Calculated properties

PBEsol on HSE06 geometries gives the beryllium interstitial adjacent to a manganese atom occupying a gallium lattice site in hexagonal GaN (charge +1, spin 5/2, about Cs symmetry, nucleus: Ga with 4 N at 1.90 to 1.96 Å, 3.0 Å from the atom with the most spin, mean of 2 alike) a CQ(⁶⁹Ga) of 8.70 MHz and an atomic spin population (Voronoi partitioning) of 0.018 electrons.